CuMnSn2Se5 in Cmc21, No. 36 was studied in r2SCAN, where its mean Bader charge (Cu) equals 0.47 e, its mean Bader charge (Mn) equals 1.16 e, its mean Bader charge (Sn) equals 1.02 e and its mean Bader charge (Se) equals -0.73 e.
Within r2SCAN, Mo5Cr in Cmmm, No. 65 is found to have a colour CIELAB (L*) of 82, a colour CIELAB (a*) of -1, a colour CIELAB (b*) of 2 and a colour CIELAB (C*) of 2.
Zr3PdPt2ZnGa2 in Amm2, No. 38 was studied in r2SCAN, where its absorption of a small sphere in water (400 to 700 nm) equals 12 μm²/μm³ and its absorption of a small sphere in water (700 to 1350 nm) equals 4.2 μm²/μm³.
Within r2SCAN, PbCdS2 in R-3m, No. 166 is found to have a computed least direct gap of 1.52 eV and a computed band gap with spin-orbit coupling of 1.07 eV.
CrSeBr in P3m1, No. 156 was studied in r²SCAN+rVV10 shifted to the HSE06 gap, where its refractive index at 589 nm (across c) equals 2.98 and its refractive index at 589 nm (along c) equals 2.64.
LaYAg2Sn2 in P3m1, No. 156 was studied in r2SCAN, where its states at Fermi level with spin-orbit coupling equals 0.12 per eV per atom.
La2Pt4AuP3 in P-4m2 was studied in r2SCAN, where its interband ε2 (0.5 eV) equals 58, its interband ε2 (0.75 eV) equals 27, its interband ε2 (1 eV) equals 22, its interband ε2 (1.25 eV) equals 19, its interband ε2 (1.5 eV) equals 13 and its interband ε2 (2 eV) equals 16.
Ho2RhGe2 in C2/m, No. 12 was studied in r2SCAN, where its bulk modulus equals 106 GPa.
Within r²SCAN+U, Ca2CrZrO6 in P21/c, No. 14 is found to have an other spins edge below the valence band top of 0.81 eV and an other spins edge above the conduction band bottom of 1.38 eV.
Zr8FeIr3 in C222, No. 21 was studied in r2SCAN, where its mean Bader basin volume (Zr) equals 17.6 Å³, its mean Bader basin volume (Fe) equals 20.3 Å³ and its mean Bader basin volume (Ir) equals 26.7 Å³.
Within r2SCAN, LaAu2GaAl in P4/nmm, No. 129 is found to have a field gradient Vzz (La) of 5.69 ×10²¹ V/m², a field gradient's asymmetry (La) of 0.00, a quadrupole coupling size (La) of 28.3 MHz, a highest NQR line (La) of 6.07 MHz, a field gradient Vzz (Ga) of -4.14 ×10²¹ V/m² and a field gradient's asymmetry (Ga) of 0.00.
Nd2NiB10 in Pbam, No. 55 was studied in r2SCAN (remark: metallic, and in good metals electrons carry most of the heat), where its bulk over shear modulus equals 1.28, its longitudinal sound speed equals 8.27 km/s, its transverse sound speed equals 5.12 km/s, its mean sound speed equals 5.64 km/s, its Debye temperature equals 776 K and its minimum lattice thermal conductivity equals 2.2 W/(m K).